Computed values

formula	space group	case	theory	remark	result
wurtzite aluminum nitride	P6_3mc	(Ca_Al + Sc_Al) complex, charge +1, spin 1, about Cs symmetry, nucleus: N with 4 Al at 1.86 to 1.91 Å, 2.79 Å from the atom with the most spin, mean of 2 alike	r²SCAN on HSE06 geometries	-	quadrupole coupling eQVzz/h of ¹⁴N -0.12 MHz; net spin on the atom (in its Voronoi cell) 0.068 electrons
beta-Si3N4	P63/m	Hf on Si's site next to a vacancy of N, charge 0, spin 1/2, on the N site with 3 Si at a mean 1.73 Å, about Cs symmetry, nucleus: N with 2 Si at 1.71 Å and 1 Hf at 2.07 Å, 2.07 Å from the atom with the most spin	r²SCAN on HSE06 geometries	the sign means little, as η is near 1	quadrupole coupling eQVzz/h of ¹⁴N -1.49 MHz